Computed values

According to r2SCAN+rVV10, CuDyOSe(102) surface (space group P4/nmm) has a γ_surf of 0.90 J m-2.

According to derived from AMSET without the carriers' screening of phonons (r2SCAN's bands fitted to HSE06's, with spin-orbit coupling), and from the phonons' Boltzmann equation (r2SCAN), Al2CuAgS4 (space group I-42m) has a maximum p-type thermoelectric figure of merit at 600 K (κ_L scaled from 300 K) of 0.292.